Simulation summary

Q: What does optB88-vdW//rev-vdW-DF2 give for the reaction AlBrCl3* → AlCl3* + Br* on Al-terminated γ-TiAl(110) (remark: the same calculation in rev-vdW-DF2 missed its lab check)?
A: The activation barrier from the adsorbed reactant is 0.79 eV.

Task: estimate the optB88-vdW//rev-vdW-DF2 result for CH3N(CH)CH2CH2N(CH3)CH3(ads) → CH3N(CH)CH2CH2N(CH2)CH3(ads) + H(ads) on CoAl(110) with mixed Al/Co termination (remark: the same calculation in rev-vdW-DF2 missed its lab check).
Answer: activation barrier from the adsorbed reactant 1.06 eV

Q: What does r2SCAN+rVV10//rev-vdW-DF2 give for *CHCOH → *CCOH + *H over Ru(0001) (remark: the same calculation in rev-vdW-DF2 missed its lab check)?
A: The activation barrier from the adsorbed reactant is 0.73 eV and the energy of the transition state relative to the gas-phase reactant is -3.24 eV.

Task: estimate the rev-vdW-DF2 result for the reaction cyclo[C(CH)CHCHCHCH]* → CHCHCHCHCCH* on Si-terminated PtSi(011) (axes b < a < c) (remark: this method missed its lab check).
Answer: activation barrier from the adsorbed reactant 1.75 eV

Q: What does optB88-vdW//rev-vdW-DF2 give for the reaction MoO2Br2* → MoO2Br* + Br* on Mo/N-terminated β-Mo2N(001) (remark: the same calculation in rev-vdW-DF2 missed its lab check; it probably has a faster way to split)?
A: The activation barrier from the adsorbed reactant is 0.17 eV and the energy of the transition state relative to the gas-phase reactant is -5.36 eV.

Task: estimate the optB88-vdW//rev-vdW-DF2 result for cyclo[CCH2CH2CHCHCH2CH2CH]* → cyclo[CCH2CHCHCHCH2CH2CH]* + H* on Si-terminated IrSi(011) (b < a < c) (remark: the same calculation in rev-vdW-DF2 missed its lab check).
Answer: activation barrier from the adsorbed reactant 0.14 eV

Task: estimate the RPBE//rev-vdW-DF2 result for the reaction cyclo[CCH2CH(O)CHCHCH]* → cyclo[CCHCH(O)CHCHCH]* + H* on Mo(110).
Answer: activation barrier from the adsorbed reactant 0.46 eV

Task: estimate the optB88-vdW//rev-vdW-DF2 result for the reaction RhCp(CO)2* → Rh(cyclo[CCHCHCHCH])(CO)2* + H* on Rh(111) precovered with 1.3 (Cp) per nm² (supercell area of 1.57 nm²) (remark: the same calculation in rev-vdW-DF2 missed its lab check on clean surfaces' barriers; it may split as it lands; the barrier may be too high, as the path starts above the reactants' lowest state).
Answer: activation barrier from the adsorbed reactant 0.86 eV

Q: What does rev-vdW-DF2 give for the reaction C2H4* → 2 CH2* on Co(0001) (remark: this method missed its lab check)?
A: The activation barrier from the adsorbed reactant is 0.92 eV and the energy of the transition state relative to the gas-phase reactant is -0.23 eV.

Q: What does optB88-vdW//rev-vdW-DF2 give for CNH2* → CNH* + H* on the Ni/Si-terminated NiSi(010) surface (lattice parameters b < a < c) (remark: the same calculation in rev-vdW-DF2 missed its lab check)?
A: The activation barrier from the adsorbed reactant is 1.11 eV.

Task: estimate the RPBE//rev-vdW-DF2 result for AlH2(CH2CHCH2)(ads) → AlH(CH2CHCH2)(ads) + H(ads) on NiAl(110) with mixed Al/Ni termination.
Answer: activation barrier from the adsorbed reactant 0.03 eV and energy of the transition state relative to the gas-phase reactant -1.27 eV

Task: estimate the optB88-vdW//rev-vdW-DF2 result for CH3C(CH)NC(CH3)(O)NC(CH2)CH2(ads) → CH3C(CH)NC(CH3)O(ads) + CH2C(CH2)N(ads) on Cu(111) (remark: the same calculation in rev-vdW-DF2 missed its lab check).
Answer: activation barrier from the adsorbed reactant 0.32 eV

Q: What does RPBE//rev-vdW-DF2 give for cleavage of oxygen from surface-bound CF2C(O)CHC(CF3)O, with CF3CCHC(CF2)O and O both staying adsorbed, on θ-CuAl2(001) terminated by aluminum (remark: further bonds break past the saddle)?
A: The activation barrier from the adsorbed reactant is 0.25 eV.

Q: What does r2SCAN+rVV10//rev-vdW-DF2 give for the splitting of surface-bound CH3NH2 into surface-bound CH2NH2 and one hydrogen adatom on the silicon/titanium-terminated (131) face of C54 TiSi2 (a-axis shortest, c-axis longest) (remark: the same calculation in rev-vdW-DF2 missed its lab check)?
A: The activation barrier from the adsorbed reactant is 1.05 eV and the energy of the transition state relative to the gas-phase reactant is -0.69 eV.

Q: What does optB88-vdW//rev-vdW-DF2 give for the reaction NH2N* → NH2* + N* on Hf/N-terminated HfN(100) (remark: the same calculation in rev-vdW-DF2 missed its lab check; the program warned about an electronic state)?
A: The activation barrier from the adsorbed reactant is 0.70 eV.

Q: What does rev-vdW-DF2 give for the reaction Ni(iPr-dad)* → Ni(CH3CH(CH2)NCHCHNCH(CH3)CH3)* + H* on Ni-terminated δ-Ni2Si(100) (axes b < a < c) (iPr-dad: 1,4-diisopropyl-1,4-diazabutadiene) (remark: this method missed its lab check)?
A: The activation barrier from the adsorbed reactant is 1.18 eV.

Q: What does RPBE//rev-vdW-DF2 give for iodine transfer from adsorbed SiBrI to the Si-terminated HfSi(210) surface (b < c < a setting) to form adsorbed SiBr?
A: The activation barrier from the adsorbed reactant is 0.14 eV.

Q: What does optB88-vdW//rev-vdW-DF2 give for Nb(CH3)Cl* dissociation to NbCl* + CH3* on NbSi2(10-12)-Si (remark: the same calculation in rev-vdW-DF2 missed its lab check)?
A: The activation barrier from the adsorbed reactant is 0.53 eV.

Task: estimate the rev-vdW-DF2 result for the reaction Al(CH3)(Cp)* → Al(CH3)* + (Cp)* on Al-terminated Al3Ti(110) (remark: this method missed its lab check).
Answer: activation barrier from the adsorbed reactant 0.25 eV

Task: estimate the rev-vdW-DF2 result for CH3NH(ads) → CH3(ads) + NH(ads) on Ni(111) (remark: this method missed its lab check).
Answer: activation barrier from the adsorbed reactant 1.15 eV

Task: estimate the rev-vdW-DF2 result for cleavage of bromine from surface-bound TaBr2, with TaBr and Br both staying adsorbed, on TaSi2(10-12) terminated by silicon (remark: this method missed its lab check).
Answer: activation barrier from the adsorbed reactant 0.25 eV

Q: What does rev-vdW-DF2 give for CHCCHC(ads) → CCHC(ads) + CH(ads) on Ir(111) (remark: this method missed its lab check; a much lower path may exist)?
A: The activation barrier from the adsorbed reactant is 1.30 eV.

Task: estimate the optB88-vdW//rev-vdW-DF2 result for loss of one I atom from adsorbed SiCl2I to the surface, forming SiCl2* and I*, on Si-terminated MoSi2(112) in the tetragonal phase (remark: the same calculation in rev-vdW-DF2 missed its lab check).
Answer: activation barrier from the adsorbed reactant 0.24 eV

Q: What does r2SCAN+rVV10//rev-vdW-DF2 give for Ta((CH3)3CNH)(NH2)(ad) → Ta(NH2)(ad) + (CH3)3CNH(ad) (ε-TaN(10-11) slab, N termination) (remark: the same calculation in rev-vdW-DF2 missed its lab check)?
A: The activation barrier from the adsorbed reactant is 0.86 eV.